Simulation summary

When COH adspecies on the Si termination of Mo$_5$Si$_3$(110) is calculated with r2SCAN+rVV10//rev-vdW-DF2 (remark: the same calculation in rev-vdW-DF2 missed its lab check), the E$_f$ [CH$_4$(g)/H$_2$O(g)/H$_2$(g) reference] is 1.58 eV.
We ran r2SCAN+rVV10 on Ir(111), with a quarter layer of O in fcc hollows (2×2), after adsorbing 3.9 Cl per nm² (surface area of 1.02 nm² per cell) (remark: from a provisional projection) and found that its ⟨ICOHP⟩ of intact Ir–Ir back bonds, before modification, surface Ir sites taking up 1 added Cl is -1.48 eV and its mean ICOHP per intact Ir–Ir back bond in the modified surface, surface Ir carrying 1 added Cl is -1.42 eV.
When an O atom (neighbours Ga at 1.84 Å (which has 4 O), Ga at 1.88 Å (4 O), In at 2.25 Å (4 O)) in low-density a-InGaZnO$_4$ (ρ = 4.75 g/cm³) (sample 3, generated by quenching, no defect introduced) is calculated with HSE06 ΔSCF on r2SCAN geometries (remark: not checked against measurements; a learned potential made the glass), the O 1s XPS binding energy shift vs. the mean over O atoms in the defect-free film is 0.67 eV.
We ran CCSD(T)//ωB97X-D3(BJ) on the gas-phase dissociative electron attachment e⁻ + WO2F2 → WO2F⁻ + F (remark: not checked against measurements) and found that its E$_{th}$ (thermochemical, 0 K) is 3.43 eV.
We ran B3LYP-D4/C-PCM with no outer waters on [SnF(OH)$_3$(H$_2$O)$_2$](aq) (singlet octahedral complex) and found that its highest vibrational wavenumber in the harmonic approximation is 3805 cm-1.
We ran r2SCAN+rVV10 on the reaction Si-N + NH3 → Si-NH2 + H-N of one molecule with one Si-N bond in amorphous SiBCN with 8% H (modelled as Si28B24N54C8H10) (at one 1.74 Å bond picked as typical, with the attacked Si bonded to 4 N, and the leaving N to 1 B and 2 Si at angles of 116° and 121° to the bond, in the product) (remark: the glass is a bond-switching model; other bonds change too; the attacked bond doesn't fully break) and found that its atoms-in-molecules (AIM) charge on the Si undergoing attack is 3.10 e, its leaving N Bader charge is -2.08 e, its partial charge (Bader) on the molecule's N is -1.57 e and its Bader charge of the transferred hydrogen is 0.48 e.
When the point defect La$_{\mathrm{Al}}$ in sapphire (Al$_2$O$_3$) (charge +1, spin 1/2, about C1 symmetry, nucleus: O with 4 Al at 1.88 to 2.22 Å and 1 O at 2.08 Å, with the most spin) is calculated with HSE06, the atomic p spin population ρ$_p$ (PAW sphere) is 0.433 electrons.
When the gas-phase dissociative electron attachment e⁻ + CH2FCHF → CH2F⁻ + CHF (parent molecule: 1,2-difluoroethyl radical) is calculated with PBE0-D3(BJ)//ωB97X-D3(BJ) (remark: not checked against measurements), the E$_{th}$ (thermochemical, 0 K) is 4.00 eV.
We ran r²SCAN on crystalline germanium (Fd-3m) doped to 1.4×10²¹ cm⁻³ with substitutional antimony (3.12 atomic percent) (periodic array of neutral dopants, at the undoped r2SCAN lattice, conduction band edge taken at L) (remark: not checked against measurements) and found that its Δ(E$_F$ − E$_{CBM}$) on switching on spin-orbit coupling for the pristine host in the rigid-band approximation (RBA) at the same n-type carrier density is 0.000 eV.
When HMe-amd adsorbed on Al/Sc-terminated Al3Sc(111) (HMe-amd: N,N'-dimethylacetamidine) is calculated with optB88-vdW//rev-vdW-DF2 (remark: the same calculation in rev-vdW-DF2 missed its lab check), the E$_{ads}$ (negative if bound) is -1.80 eV and the E$_f$ [CH$_4$(g)/NH$_3$(g)/H$_2$(g) reference] is 2.69 eV.
We ran HSE06 on interstitial H in monoclinic HfO2 [P21/c] (remark: a lower state may be missing) and found that its most positive thermodynamically stable charge state is 1 e and its lowest charge state that is stable is -1 e.
When the reaction Ru(hfac)2* + O* → Ru(CF3C(O)CC(CF3)O)(hfac)* + OH* on Ru(0001) (hfac: hexafluoroacetylacetonate) is calculated with harmonic transition-state theory on RPBE//rev-vdW-DF2, the common logarithm of the rate constant of the forward reaction in s⁻¹ per site, at 200 °C and unit coverages is -7.5, the common logarithm of the rate constant of the forward reaction in s⁻¹ per site, at 300 °C and unit coverages is -3.8, the common logarithm of the rate constant of the forward reaction in s⁻¹ per site, at 400 °C and unit coverages is -1.2 and the log10 of the backward rate constant in site⁻¹ s⁻¹ at 300 °C and unit coverages is -0.9.
We ran transition-state theory on rev-vdW-DF2//r2SCAN+rVV10 on bis(ethylcyclopentadienyl)ruthenium adsorbed on a full inhibitor layer of hexafluoroacetylacetone (enol) (bound by Hhfac + NH2* → C5HO2F6* + NH3; 1.7 per nm²), less one molecule per cell, on a-Si$_3$N$_4$ with 4.3 NH$_2$/nm² and 4.3 NH/nm² (1.16 nm² supercell, gas pressure 10 Pa) (remark: not checked against measurements; one patch of a glass that a learned potential made; the slab has a lower form; with estimated vibrations) and found that its log₁₀ of the equilibrium fractional surface coverage of the undissociated molecule at 250 °C, reactions excluded is -4.8.
When the reaction SiHOH* → SiOH* + H* on W(110) is calculated with rev-vdW-DF2 (remark: this method missed its lab check), the activation barrier relative to the adsorbed reactant is 0.04 eV.
When the reaction Al(Cp)* → Al* + (Cp)* on Al-terminated Al3Ti(110) is calculated with harmonic transition-state theory on RPBE//rev-vdW-DF2, the log10 of the forward rate coefficient in s⁻¹ at 200 °C is 3.1, the log10 of the forward rate coefficient in s⁻¹ at 300 °C is 4.8, the log10 of the forward rate coefficient in s⁻¹ at 400 °C is 6.0, the log10 of the backward rate constant in site⁻¹ s⁻¹ at 300 °C and unit coverages is 9.2 and the log10 γ at 300 °C, γ = reaction probability per gas-surface collision is -0.6.
When an unsupported (110) film with a thickness of 1.82 nm, made of AlNi [Pm$\bar{3}$m, no. 221] (9 atomic layers thick, top surface covered by an ordered fluorine overlayer at 8.6 atoms nm⁻²) is calculated with r²SCAN (remark: this method missed its lab check on elements' work functions), the WF (avg. of top and bottom faces) is 4.99 eV.
We ran rev-vdW-DF2//r2SCAN+rVV10 on SiHMe3 adsorbed on bare bixbyite In2O3(111) (molecular adsorption, coverage 0.56 nm⁻²) (remark: not checked against measurements; at best metastable, as a reacted form is lower in r2SCAN+rVV10) and found that its adsorption energy E$_{ads}$ (negative = exothermic) is -0.68 eV.
We ran scalar-relativistic MP2 on an isolated pair of neutral Li and Ta atoms (lowest electronic state found, relative to the separate atoms) (remark: not checked against measurements) and found that its interaction potential at an internuclear distance of 0.4 Å is 685.3 eV, its interaction potential at an internuclear distance of 0.45 Å is 490.9 eV, its interaction potential at an internuclear distance of 0.5 Å is 358.0 eV and its interaction potential at an internuclear distance of 0.6 Å is 201.1 eV.
We ran ωB97X-D3(BJ) on the gas-phase formation of W(HCOO)Cl$_4$ and HCl from WCl$_5$ and HCOOH by protonolysis and found that its W–O internuclear separation for the new bond in the first-listed product is 2.12 Å, its Mayer bond order of the new W-O bond in the first product is 1.19, its Hirshfeld charge of W in the first product is 0.55 e, its d(H–Cl) of the new bond in the second product is 1.28 Å and its Mayer bond order between the newly bonded H and Cl atoms in the second product is 0.99.
We ran r²SCAN on an O atom (bonded to 2 In and 2 Zn; 2.99 Å from the defect) at an O vacancy holding one H (charge +1; as H on metal; the missing O was bonded to 1 In, 1 Ga and 1 Zn; nearest metals Ga at 1.8 Å, Zn at 1.9 Å, In at 2.2 Å, In at 3.5 Å and Ga at 3.5 Å) in amorphous phase of In-Ga-Zn-O with 2:1:2 cation stoichiometry (remark: such values missed their lab check; a learned potential made the glass) and found that its ¹⁷O C_Q is 3.57 MHz and its quadrupolar asymmetry parameter η$_Q$ is 0.20.
We ran r2SCAN-D4//ωB97X-D3(BJ) on the gas-phase dissociative ionization e⁻ + MoF5(NHtBu) → MoF5 + NHtBu⁺ (rearranged) + 2 e⁻ (remark: not checked against measurements) and found that its E$_{th}$ (thermochemical, 0 K) is 7.42 eV.
We ran r2SCAN+rVV10 on the reaction Si-O + HBr → Si-Br + H-O of one molecule with one Si-O bond in amorphous phase of SiO$_2$ (at a typical Si–O–Si linkage of 158°, breaking bond 1.61 Å, target Si bonded to 4 O, leaving O to 2 Si) (remark: a learned potential made the glass) and found that its change in zero-point energy on forming the prereaction complex from the gas-phase molecule and the empty glass is 0.05 eV and its ΔE$_{ZPE}$ for the reaction (starting from the free gas and the empty glass) is 0.14 eV.
We ran RPBE//rev-vdW-DF2 on the reaction HI* → H* + I* on Al-terminated θ-CuAl2(001) precovered with 13.7 O per nm² (in-plane cell area 1.46 nm²) (remark: the surface itself rearranges; the layer rearranges into a lower form than its reference; an adsorbed state may be short-lived; the layer has a lower arrangement that the search missed; the barrier may be far too high, as the path may not begin at the reactant's lowest pose; the saddle has no imaginary mode on a rigid slab; counts from the reactant's rearranged layer; the top may be too high, as its layer is in a higher form than the reactant's; may include a further rebuilding of the surface; the saddle is mainly another motion than the bond's breaking; the reactant is unbound in this method, so this means little) and found that its activation barrier relative to the adsorbed reactant is 1.18 eV.
When vacancy-assisted diffusion of substitutional Co on Rh sites in Rh [Fm$\bar{3}$m, no. 225] (path: the lowest for long-range travel) is calculated with PBEsol, the diffusion barrier is 1.68 eV.
We ran r²SCAN on an O atom (bonded to 2 Ga and 2 Zn; 2.72 Å from the defect) at an O vacancy holding one H (charge +1; as H on metal; the missing O was bonded to 2 Ga and 1 Zn; nearest metals Zn at 1.9 Å, Ga at 1.9 Å, Ga at 1.9 Å, Ga at 3.2 Å and Ga at 3.4 Å) in amorphous phase of In-Ga-Zn-O with 1:1:4 cation stoichiometry (remark: not checked against measurements; a learned potential made the glass; without the cell's charged background, about 0.2 eV higher per unit of positive charge; with the core hole its sign may differ) and found that its initial-state chemical shift of the O 1s binding energy from its mean in the defect-free film is 0.65 eV and its initial-state ΔBE(O 1s) vs. the same atom without the defect is 0.20 eV.
When gaseous Me2CO (name: acetone) is calculated with binary-encounter-Bethe (BEB) theory on Hartree-Fock orbitals with an ωB97M-V threshold, the total electron-impact ionization cross section at the peak is 8.58 Å².
When the first transition state in the aqueous oxidation of the Si-H bond of Si(GeH3)3-H (a cluster model of SiGe) by H2O2 (3 further explicit waters, etchant at 1 mol/L, multistep oxidation; at this point: Si-O forms and 2 H transfers) is calculated with ωB97M-V/SMD//B3LYP-D4, the Wiberg bond index (WBI) for the Si-H bond to the departing group is 0.90, the q$_{IAO}$(central Si) is 0.40 e, the IAO atomic charge on the departing H atom is -0.15 e and the Wiberg bond order of the Si–O bond being formed is 0.32.
When CHCHCHCC adsorbed on Mo/N-terminated β-Mo2N(001) is calculated with optB88-vdW//rev-vdW-DF2 (remark: the same calculation in rev-vdW-DF2 missed its lab check), the ΔE$_f$ [CH$_4$(g)/H$_2$(g) reference] is 4.55 eV.
When GaN [P6$_3$mc, no. 186] (hexagonal wurtzite, tensile loading parallel to [10$\bar{1}$1], cell otherwise free to deform) is calculated with r²SCAN, the transverse strain perpendicular to the loading direction and to [$\bar{1}$2$\bar{1}$0] at 15% tensile strain is -5.0 %, the transverse strain perpendicular to the loading direction and to [$\bar{1}$2$\bar{1}$0] at 17.5% tensile strain is -5.9 % and the transverse strain perpendicular to the loading direction and to [$\bar{1}$2$\bar{1}$0] at 18.8% tensile strain is -6.3 %.
We ran PBEsol on polar orthorhombic Hf$_{0.5}$Zr$_{0.5}$O$_2$ with Ce substituting for 6.25% of the cations ((111) thin film under +1% epitaxial strain, equal biaxial, one Hf$_{15}$Zr$_{15}$Ce$_2$O$_{64}$ SQS supercell, single-domain, Cartesian 1 along the longest lattice vector of the polar cell, 3 along +P with fluorite as the zero of polarization) (remark: not checked against measurements) and found that its second-order elastic constant C44 is 80 GPa, its second-order elastic constant C55 is 75 GPa and its second-order elastic constant C66 is 112 GPa.
We ran PBEsol on r2SCAN geometries on Si on Hf's site (3.4 Å into the amorphous HfO2 from the electrode's outer plane; nearest its centre are Si at 0.0 Å, O at 1.6 Å and O at 1.7 Å) in a stack of amorphous HfO$_2$/amorphous SiO$_2$ stack sandwiched between TiN(001) electrodes with 1.7 additional oxygen atoms/nm² (remark: atoms' shifts narrowly missed their lab check; one small model of the interface; includes a wider rearrangement of the stack) and found that its initial-state O 1s BE with the defect minus that without it, for one atom 1.6 Å from the defect center is 0.56 eV, its defect-induced ΔE$_B$(O 1s) (initial state, averaged over 2 atoms 1.7 Å from the defect center, lower of 2 distinct values there) is 0.17 eV, its change in O 1s binding energy on introducing the defect (initial-state model, single atom, higher in value of 2 kinds of site 1.7 Å from the defect centre) is 0.53 eV, its initial-state Hf 4f BE with the defect minus that without it, for one atom 2.8 Å from the defect center is 0.06 eV, its defect-induced O 1s XPS binding energy shift in the initial-state approximation for the one atom of the lower-valued of 2 types located 3.1 Å from the center of the defect is -0.64 eV and its change in O 1s binding energy on introducing the defect (initial-state model, single atom, higher in value of 2 kinds of site 3.1 Å from the defect centre) is -0.58 eV.
We ran optB88-vdW//rev-vdW-DF2 on SiHI$_2$(ads) → SiHI(ads) + I(ads) on CoSi(100) with mixed Co/Si termination (remark: the same calculation in rev-vdW-DF2 missed its lab check) and found that its activation barrier relative to the adsorbed reactant is 0.05 eV.